* Ge$_5$Si$_3$ [P3m1, trigonal], Sb-on-Ge substitution ($\mathrm{Sb_{Ge}}$) (site 4 of 10), 3.33% Sb-doped: PBEsol cell length a 3.958 Å, unit cell dimension c 25.96 Å, average bond length at the dopant site (4 nearest neighbors) 2.608 Å, ΔV/V (per-atom volumes) 1.116 %